First-principles data

Within transition-state theory on optB88-vdW//r2SCAN+rVV10, the reaction C2H5S* + H2 → EtSH + H* at a full inhibitor layer of ethanethiol (bound by EtSH → C2H5S* + ½ H2; 5.0 per nm²) on bare TiN(100) (1.78 nm² cell, gas at 10 Pa) (remark: r2SCAN+rVV10 missed its lab check on layers' densities and losses; from a constrained structure, not a true saddle; with estimated vibrations) is found to have an Arrhenius activation energy of the reaction from the adsorbed state at 250 °C of 0.88 eV, a log10 of the rate constant from the adsorbed state in s⁻¹ at 250 °C of 5.5 and a base-10 logarithm of the reactive sticking coefficient, 250 °C of -14.1.
The reaction O-[C3H9Si]* + Ni(dmap)2 → O-Ni(dmap)* + [C3H9Si]dmap (Ni(dmap)2 = bis(1-dimethylamino-2-propoxo)nickel) at a full inhibitor layer of (dimethylamino)trimethylsilane (bound by SiMe3(NMe2) + H* → SiC3H9* + C2H7N; 2.8 per nm²), less one molecule per cell, on amorphous SiO2 with 4.1 OH per nm² (1.45 nm² cell) was studied in r2SCAN+rVV10 (remark: one patch of a glass that a learned potential made; the slab has a lower form), where its TS Si···O distance, shorter reacting contact equals 1.76 Å, its TS Si···O distance, longer reacting contact equals 2.41 Å, its TS Ni···O distance, shorter reacting contact equals 1.89 Å, its TS Ni···O distance, longer reacting contact equals 3.39 Å and its Ni–N distance between the reacting atoms in the transition state equals 1.93 Å.
The reaction MoCp2H2 → MoH(C5H5)2* + H* (MoCp2H2 = bis(cyclopentadienyl)dihydridomolybdenum) on amorphous HfO2 with 6.7 OH/nm² (1.19 nm² cell, gas at 10 Pa) was studied in transition-state theory on r2SCAN+rVV10 (remark: this method missed its lab check on sticking probabilities; from a constrained structure, not a true saddle; one patch of a glass that a learned potential made; the product can fall back, so it assumes a further step that takes 1 s; with estimated vibrations), where its common logarithm of the net per-site reaction rate in s⁻¹ at 150 °C, competition from other reactions ignored equals -18.5, its common logarithm of the net per-site reaction rate in s⁻¹ at 250 °C, competition from other reactions ignored equals -16.4, its common logarithm of the net per-site reaction rate in s⁻¹ at 350 °C, competition from other reactions ignored equals -16.1 and its common logarithm of the net per-site reaction rate in s⁻¹ at 450 °C, competition from other reactions ignored equals -15.9.
MoCl5 adsorbed on a full inhibitor layer of (dimethylamino)dimethyl(3,3,3-trifluoropropyl)silane (bound by SiMe2(C2H4CF3)(NMe2) → SiC6H13NF3* + CH3*; 1.3 per nm²) on bare W(110) (1.48 nm² cell, gas at 10 Pa) was studied in transition-state theory on optB88-vdW//r2SCAN+rVV10 (remark: not checked against measurements; the inhibitors move aside, over an unknown barrier; with estimated vibrations), where its log10 θ_mol,eq (fractional, non-reactive) at 400 °C equals 0.0.
A full inhibitor layer of chlorotrimethylsilane (bound by SiMe3Cl → SiC3H8Cl* + ½ H2) on bare Ru(0001) surface (1.57 nm² cell, 2.5 molecules per nm²) was studied in r2SCAN+rVV10 (remark: a molecule has in effect broken; other bonds change too), where its maximum pinhole diameter after loss of the most weakly bound molecule equals 4.5 Å.